1. In₄AlP₅ in R3m, No. 160, (11-20) face, film 4.1 angstroms in thickness: GGA-PBEsol electron affinity 3.69 eV
2. monoclinic HfO2 in P21/c, (010) surface, 5.1 Å film: DFT-LDA electron affinity 2.15 eV [experiment: HfO2 (phase not stated): electron affinity = 2.5 eV]
3. LaNbO4 in I41/a, (001) surface, 8.6 Å film: GGA-PBEsol electron affinity 2.97 eV
4. 4H-germanium in P6₃/mmc, No. 194, (0001) face, 6.7 Å film with H-terminated surfaces: GGA-PBEsol electron affinity 3.82 eV
5. WAlN₂ in P3m1, No. 156, (11-20) face, film 5.9 angstroms in thickness: GGA-PBE electron affinity 3.36 eV
6. zinc-blende gallium mononitride, (110) face, film 6.4 angstroms in thickness: DFT-LDA electron affinity 4.48 eV [experiment: GaN (wurtzite, P63mc): electron affinity = 4.1 eV (298 K)]
7. CdZnTe₂ in Cm, No. 8, (010) face, film 8.8 angstroms in thickness: r2SCAN meta-GGA electron affinity 3.46 eV
8. 3C-carborundum in F-43m, No. 216, (110) face, 9.3 Å film with H-terminated surfaces: vdW-DF electron affinity 3.06 eV
9. GST-124 (GeSb₂Te₄), 2D sheet: HSE06@PBE (remark: doubtful) electron affinity 4.03 eV
10. Sc4SeTe5 in Cm, sheet, 2 layers: rVV10 electron affinity 4.97 eV
11. SnSiO4 in C2221, (110) surface, 10.2 Å film: HSE06@PBE electron affinity 5.48 eV
12. InSb₃Se₃Te₃ in Pm, No. 6, 2D sheet, layer number N = 1: r2SCAN+rVV10 (remark: doubtful) electron affinity 4.83 eV